{"formula": "RbCrVCl6", "sg": "P-31m", "xc": "r²SCAN", "net magnetic moment μ [μB/atom]": 0.67}
{"formula": "VBr2Cl", "sg": "Ama2", "case": "on the lattice of TiBr2Cl", "xc": "r²SCAN", "net magnetic moment μ [μB/atom]": 0.50}
{"formula": "As2 Cr3 O2 Pb2", "sg": "#119", "case": "-3% biaxial strain in the (001) plane", "xc": "GGA-PBEsol", "net magnetic moment μ [μB/atom]": 0.36}
{"formula": "Co3 Sb1 Sn2", "sg": "#123", "xc": "DFT-LDA", "net magnetic moment μ [μB/atom]": 0.24}
{"formula": "Cr1 Ga2 O8 Te1", "sg": "#65", "case": "-2.4% biaxial strain in the (001) plane", "xc": "LAK", "net magnetic moment μ [μB/atom]": 0.17}
{"formula": "Mn1 Mo7", "sg": "#123", "xc": "GGA-PBEsol", "net magnetic moment μ [μB/atom]": 0.17}
{"formula": "diiron silicide", "sg": "#164", "case": "-1% biaxial strain in the (0001) plane", "xc": "PBEsol+SOC", "net magnetic moment μ [μB/atom]": 0.66}
{"formula": "Mn1 Ni5", "sg": "#189", "xc": "BLYP+SOC", "net magnetic moment μ [μB/atom]": 0.95}
{"formula": "Fe2Pt", "sg": "Fd-3m", "case": "spins up-up-down-down", "xc": "GGA-PBEsol", "net magnetic moment μ [μB/atom]": 0.00}
{"formula": "europium disilicide", "sg": "#141", "xc": "HISS", "net magnetic moment μ [μB/atom]": 2.34}
{"formula": "Fe1 Lu1 N1 O1", "sg": "#123", "case": "spins parallel", "xc": "DFT-LDA", "net magnetic moment μ [μB/atom]": 0.93}
{"formula": "Ni3 Pt1", "sg": "#139", "case": "spins alternating (100) planes", "observed": "Ni0.75Pt0.25 (alloy): saturation moment per atom 0.44 μB", "xc": "SCAN+rVV10", "net magnetic moment μ [μB/atom]": 0.00}